DFT results

strontium aluminum chromium oxide SrAlCr$_2$O$_8$ (Cm, No. 8); r2SCAN+U; shortest Cr–O bond length: 1.63 Å; shortest Al–O bond length: 1.87 Å; shortest Sr–O bond length: 2.61 Å
calcium silver gallium nitride Ca$_2$AgGaN (P2$_1$/m, No. 11); r²SCAN; shortest Ga–N bond length: 1.94 Å; shortest Ca–N bond length: 2.40 Å; distance between nearest silver atoms: 2.94 Å
Pd$_5$Au$_4$ intermetallic (C2/m, No. 12); r²SCAN; shortest Pd–Au bond length: 2.79 Å
thorium platinum silicide ThPt$_3$Si (I4mm, No. 107); r²SCAN; shortest Pt–Si bond length: 2.33 Å; shortest Th–Pt bond length: 3.00 Å
MoFe$_2$Pt$_3$ intermetallic (P4/mmm, No. 123); r²SCAN; shortest Fe–Pt bond length: 2.68 Å; distance between nearest molybdenum atoms: 2.73 Å
KMn(HSO$_4$)(SO$_4$)·2H$_2$O (P1, No. 1); r2SCAN+U; shortest H–O bond length: 0.97 Å; shortest S–O bond length: 1.46 Å; shortest Mn–O bond length: 2.14 Å; shortest K–O bond length: 2.70 Å
Sr5Pb3F (I4/mcm); r²SCAN; shortest Sr–F bond length: 2.51 Å; distance between nearest lead atoms: 3.10 Å; shortest Sr–Pb bond length: 3.43 Å
magnesium tin nitride Mg$_4$SnN$_4$ (P$\bar{1}$, No. 2); r²SCAN; shortest Sn–N bond length: 2.02 Å; shortest Mg–N bond length: 2.05 Å
ZrFeSn intermetallic (P$\bar{6}$2m, No. 189); r²SCAN; shortest Fe–Sn bond length: 2.67 Å; shortest Zr–Fe bond length: 2.86 Å
Rh3Pd2 (R-3m); r²SCAN; distance between nearest rhodium atoms: 2.65 Å; distance between nearest palladium atoms: 2.72 Å
C5H6AgN3O2 (Fdd2); r2SCAN+rVV10; shortest C–H bond length: 1.09 Å; shortest C–N bond length: 1.16 Å; shortest C–O bond length: 1.25 Å; shortest O–N bond length: 1.25 Å; shortest Ag–N bond length: 2.07 Å
scandium ruthenium phosphide Sc$_2$RuP (Amm2, No. 38); r²SCAN; shortest Ru–P bond length: 2.43 Å; shortest Sc–P bond length: 2.73 Å; shortest Sc–Ru bond length: 2.73 Å
potassium hafnium fluoride K$_5$Hf$_2$F$_{13}$ (C2/m, No. 12); r²SCAN; shortest Hf–F bond length: 2.04 Å; shortest K–F bond length: 2.56 Å
lithium calcium osmium oxide Li$_2$CaOsO$_6$ (P2$_1$/c, No. 14); r²SCAN; shortest Os–O bond length: 1.83 Å; shortest Li–O bond length: 1.98 Å; shortest Ca–O bond length: 2.25 Å
radium uranium oxide RaUO$_4$ (Pbcm, No. 57); r²SCAN; shortest U–O bond length: 1.91 Å; shortest Ra–O bond length: 2.80 Å
orthorhombic NdPd2Si (Pnma, No. 62); r²SCAN; shortest Pd–Si bond length: 2.51 Å; shortest Nd–Pd bond length: 2.99 Å
Nb3V3Sb2 (R32); r²SCAN; shortest Nb–V bond length: 2.56 Å; shortest V–Sb bond length: 2.81 Å
barium cerium plutonium oxide Ba$_4$CePu$_3$O$_{12}$ (Im$\bar{3}$m, No. 229); r²SCAN; shortest Pu–O bond length: 2.18 Å; shortest Ce–O bond length: 2.22 Å; shortest Ba–O bond length: 3.11 Å
KNa2CrO4 (I222); r2SCAN+U; shortest Cr–O bond length: 1.71 Å; shortest Na–O bond length: 2.28 Å; shortest K–O bond length: 2.80 Å
TiNb$_5$ intermetallic (Cmmm, No. 65); r²SCAN; distance between nearest niobium atoms: 2.80 Å; shortest Ti–Nb bond length: 2.86 Å
AgAu6Sn2 (C2/m); r²SCAN; distance between nearest gold atoms: 2.81 Å; shortest Ag–Au bond length: 2.82 Å; shortest Au–Sn bond length: 2.87 Å
Rb$_5$P$_3$O$_{10}$ (C2/c, No. 15); r²SCAN; shortest P–O bond length: 1.50 Å; shortest Rb–O bond length: 2.73 Å
Ba2CaLa (P4mm); r²SCAN; shortest Ca–La bond length: 3.73 Å; shortest Ba–La bond length: 4.07 Å; shortest Ba–Ca bond length: 4.10 Å
copper nickel cobalt oxide CuNiCoO$_4$ (C2/m, No. 12); r2SCAN+U; shortest Cu–O bond length: 1.86 Å; shortest Co–O bond length: 1.90 Å; shortest Ni–O bond length: 1.94 Å
Ta$_5$Nb$_4$V intermetallic (P4/mmm, No. 123); r²SCAN; shortest Ta–V bond length: 2.79 Å; shortest Ta–Nb bond length: 2.85 Å
CmIr$_2$ (Fd$\bar{3}$m, No. 227); r²SCAN; distance between nearest iridium atoms: 2.68 Å; nearest-neighbour distance d(Cm–Ir): 3.15 Å
NaLi2BeF6 (C2/c); r²SCAN; shortest Be–F bond length: 1.54 Å; shortest Li–F bond length: 1.81 Å; shortest Na–F bond length: 2.32 Å
strontium plutonium rhenium nitride Sr$_3$PuRe$_2$N$_8$ (P$\bar{3}$m1, No. 164); r²SCAN; shortest Re–N bond length: 1.75 Å; shortest Pu–N bond length: 2.27 Å; shortest Sr–N bond length: 2.39 Å
Sr$_2$Ca$_8$Zn intermetallic (C2/m, No. 12); r²SCAN; shortest Ca–Zn bond length: 2.99 Å; distance between nearest calcium atoms: 3.67 Å; shortest Sr–Ca bond length: 3.85 Å
Li2Pd(SO4)2 (P-1); r²SCAN; shortest S–O bond length: 1.45 Å; shortest Li–O bond length: 2.01 Å; shortest Pd–O bond length: 2.02 Å
MoAl intermetallic (Fd$\bar{3}$m, No. 227); r²SCAN; shortest Mo–Al bond length: 2.68 Å; distance between nearest molybdenum atoms: 2.68 Å
cesium barium neptunium oxide Cs$_3$Ba$_2$NpO$_6$ (C2/m, No. 12); r²SCAN; shortest Np–O bond length: 2.15 Å; shortest Ba–O bond length: 2.70 Å; shortest Cs–O bond length: 2.99 Å